DFT results

[DFT-HSE06] Hf2In3Mg (space group Cmmm), (100) surface, 8.3 Å film: work function = 4.09 eV
[rVV10] WMoSeTe3 (space group P3m1), Sb substituting for W (next to 6 Se), 12.5% Sb (remark: doubtful): net spin moment of the cell = 0.141 μB, largest spin moment on one atom = 0.030 μB
[PET-MAD-S 1.6 (machine-learned potential)] AlF6NaTl2 (space group Fm-3m): lowest optical phonon at the zone centre (negative if imaginary) = 58.51 cm⁻¹
[DFT-PBEsol] IrSbP (space group P21/c), (001) surface, 5.8 Å film (remark: doubtful): work function = 4.69 eV